amorphous In-Ga-Zn oxide (In:Ga:Zn = 4:1:1), In atom (bonded to 5 O; 3.71 Å from the defect) at an O vacancy (charge +2; the missing O was bonded to 3 In and 1 Zn; nearest metals In at 2.3 Å, In at 2.4 Å, In at 2.4 Å, Zn at 2.7 Å and Ga at 3.6 Å) / r²SCAN (remark: such values missed their lab check, which had only other elements; a learned potential made the glass; includes a lasting rearrangement of the glass) / quadrupole coupling C_Q of ¹¹⁵In 202 MHz / field-gradient asymmetry η 0.89
gas-phase reaction CoCp2 → CoCp + Cp / rev-vdW-DF2//PBE0-D3(BJ) (remark: not checked against measurements; a ground state's spin is unsure) / reaction enthalpy at 298 K 402.2 kJ/mol
a-HfO2 with a surface OH coverage of 6.7 per nm², reaction O-H* + MoO2Cl2 → O-MoO2Cl* + HCl, supercell area of 1.19 nm² / r2SCAN+rVV10 (remark: not checked against measurements; one patch of a glass that a learned potential made) / reaction energy (from the separated reactants to the adsorbed products) -1.19 eV / reaction energy (from the separated reactants to the separated products) -0.84 eV / desorption energy of the gaseous product 0.35 eV
gas-phase ion-pair formation e⁻ + InMe2Et → InMeEt⁺ + CH3⁻ + e⁻ / r2SCAN-D4//ωB97X-D3(BJ) (remark: not checked against measurements) / thermochemical threshold energy at 0 K 8.34 eV
Σ11 (554)/(-1-18)[1-10] asymmetric tilt grain boundary in bcc Ta / PBEsol+SOC + Landauer transport (remark: the same calculation in r2SCAN missed its lab check) / specific resistance 0.757 fΩ m² / mean electron reflection probability (incident from the (554) grain) 56.9 % / mean electron reflection probability (incident from the (-1-18) grain) 57.9 % / Landauer conductance per area 0.7583 ×10¹⁵ S/m²
a single Cu adatom on W(110) under 3% of biaxial compression / RPBE (remark: the same calculation in r2SCAN+rVV10 missed its lab check on metal adatoms) / adsorption energy from the free atom (negative if bound) -3.033 eV
O substituted for one Ta atom 3.7 Å beneath the N-terminated (10-11) surface of ε-TaN, O displaced from the lattice site after relaxation / r2SCAN+rVV10 on rescaled rev-vdW-DF2 geometries (remark: the same calculation in rev-vdW-DF2 missed its lab check on pure metals; metastable, as a structure with a displaced host atom lies over 1 eV lower) / substitution energy (O taken from gaseous H2O minus H2, Ta returned to solid Ta) 3.81 eV
adsorbate-free Rh(111), C atom (in C2H6ClSi; bonded to 3 H and Si; one of 2 alike) of reacted SiMe2Cl2 (split into C2H6ClSi (on Rh) and Cl (on Rh)), θ = 1.01 nm⁻² / r2SCAN on r2SCAN+rVV10 geometries (remark: other products may be lower) / Bader charge of C (ground state) -0.75 e / Bader charge of C (with the core hole, counting its charge) -1.41 e / adsorbate's gain of Bader electrons with the core hole (which overstates the charge transfer) 0.69 / range of the initial-state C 1s shifts over the like atoms (highest less lowest) 0.11 eV
reaction AlCl3* → AlCl2* + Cl* on Al/Ni-terminated NiAl(110) precovered with 7.5 Cl per nm², A = 0.94 nm² / RPBE//rev-vdW-DF2 (remark: the barrier may be too high, as the path starts above the reactants' lowest state; the saddle has no imaginary mode on a rigid slab; any barrier to entering the layer is left out) / energy of the transition state relative to the gas-phase reactant 2.13 eV
S + Au system (two neutral atoms in free space), lowest state found, E(AB) − E(A) − E(B) / scalar-relativistic CCSD(T) (remark: not checked against measurements) / interaction energy (1.6 Å apart) 5.321 eV / interaction energy (1.8 Å apart) -0.188 eV / interaction energy (2 Å apart) -2.094 eV
gaseous LaF, name: lanthanum monofluoride / ωB97M-V without VV10//ωB97X-D3(BJ) (remark: spin-contaminated) / dipole moment 2.21 D
parallel bilayer of boron phosphide on MoS2 with its upper layer shifted 5/12 of the cell's long diagonal from AbA Ab stacking, sites lettered from the bottom, anions in capitals, strained to a common lattice, AbA Bc is at 1/3 / r2SCAN+rVV10 (remark: not checked against measurements) / energy relative to AbA Bc stacking 8.78 meV per unit cell / interlayer spacing between the facing atomic planes 3.421 Å / electrostatic potential step (vacuum above minus below) 189.2 mV
interstitially incorporated Cu in amorphous Nb2O5, q = +2, cell-to-cell mean / PBEsol on r2SCAN geometries (remark: not checked against measurements; a learned potential made the glass) / barrier to migrate 10 Å from its lowest site 1.05 eV
bare MgO(100), O atom (in CHO2; bonded to C, and to Mg of the surface; accepting an H bond from O; one of 2 alike) of reacted HCOOH (split into CHO2 (on Mg) and H (on O)), coverage 0.71 per nm² / HSE06 ΔSCF on r2SCAN+rVV10 geometries (remark: other products may be lower) / core-level O 1s binding energy (from the vacuum level of the adsorbate-free surface, calibrated to one measured line) 536.24 eV / core-level O 1s binding-energy shift (relative to the substrate's own line) 2.55 eV
Sb in place of one Si atom in the top plane of the Si-terminated TaSi2(10-12) surface / rev-vdW-DF2 (remark: this method missed its lab check on pure metals) / substitution energy (Sb taken from gaseous SbH3 minus 3/2 H2, Si returned to solid Si) -2.00 eV / segregation energy (from the like site 4.2 Å deep, negative if this site is favored) -2.20 eV
OH-terminated amorphous SiO2 (4.1 OH/nm²), reaction O-H* + SiH2I2 → O-SiH2I* + HI (first ligand exchange), surface supercell of 1.45 nm² / rev-vdW-DF2//r2SCAN+rVV10 (remark: not checked against measurements; one patch of a glass that a learned potential made) / adsorption energy before reaction (negative if bound) -0.68 eV / reaction energy (from the separated reactants to the separated products) -0.37 eV / reaction energy (from the separated reactants to the separated products, at the best site found) -0.58 eV / reaction energy (from the separated reactants to the adsorbed products, before desorption) -0.58 eV / desorption energy of the gaseous product 0.21 eV
gas-phase reaction Ta(OtBu)5 + H2S → Ta(OtBu)4(SH) + tBuOH / PBE0-D3(BJ) (remark: not checked against measurements; the saddle lies below the separated products; the barrier from the reactants' complex may be much higher) / activation enthalpy at 298 K (one step, from separated reactants) -5.9 kJ/mol / activation entropy at 298 K and 1 bar (one step, from separated reactants) -177 J/(mol K)
rutile TiO2 with 1 Sn for Ti in 8 formula units, stress-free, space group C2/m, the ideal rutile cell's axes a ≤ b, single domain at 0 K and fixed strain / r2SCAN+rVV10 with PBEsol's Born charges and ε∞ (remark: this method missed its lab check; undoped rutile TiO2 comes out much too soft) / lowest principal static permittivity 177 / middle principal static permittivity 223 / highest principal static permittivity 374
wurtzite Al0.67Sc0.33N(0001) film sandwiched between Ti-terminated TiN(111) electrodes under short-circuit conditions, 8 cation planes thick, ordered alloy with zigzag chains of the rarer cation, at +2% biaxial strain, rock-salt TiN strained to fit the film, abrupt single-domain model / LDA on r2SCAN+rVV10 geometries (remark: not checked against measurements; a band edge may be pinned at the Fermi level) / out-of-plane electric field in the film (negative if it opposes the polarization) 5.3 MV/cm
hexagonal Ru (space group #194), Ti substituting for Ru at the unstable stacking fault for 1/3[1-100] slip on (0001) / r²SCAN (remark: not checked against measurements) / segregation energy (on the site nearest the fault plane, negative if bound) -0.365 eV / change in the fault energy per 1% of sites (estimated for a dilute random solution) -17.2 mJ/m²
Cr + Nb system (two neutral atoms in free space), lowest state found, impact parameter b = 0, vs. Ecm / scalar-relativistic MP2 (remark: not checked against measurements; less sure, as one determinant describes the pair poorly; far from CCSD(T), as second order isn't enough) / distance of closest approach (at 1 eV) 1.375 Å / distance of closest approach (at 3 eV) 1.354 Å
C2H4* → CH2CH* + H* on Mo(110) precovered with 8.0 O/nm², A = 1.12 nm² / RPBE//rev-vdW-DF2 (remark: the layer rearranges into a higher form than its reference, and a lower one may exist; any barrier to entering the layer is left out) / energy of the transition state relative to the gas-phase reactant 0.47 eV
O vacancy near the interface of SiO2 on the (0001) and (000-1) faces of 4H-SiC, 5.0 Å into a-SiO2 from interface 1, SiO2/4H-SiC(0001) (Si face), 2 Si neighbors / HISS (remark: one site in one model; shallow levels aren't counted) / stable charge with the Fermi level at the VBM of 4H-SiC 2 e / stable charge with the Fermi level at the CBM of 4H-SiC 0.00 e
wurtzite AlN (space group #186), substitutional Mg on the Al site (Mg_Al), defect charge -1, conc. 1E20 cm-3, temp. 300 K, relaxation-time approx., w/o free-carrier scattering / PBEsol (partly with r2SCAN force constants) + T-matrix and Boltzmann transport (remark: the same calculation in r2SCAN missed its lab check on dopants that give free carriers; the defect's scattering is probably a little low) / phonon frequency (below which 50% of the heat is carried) 4.4 THz / phonon mean free path (below which 50% of the heat is carried) 330 nm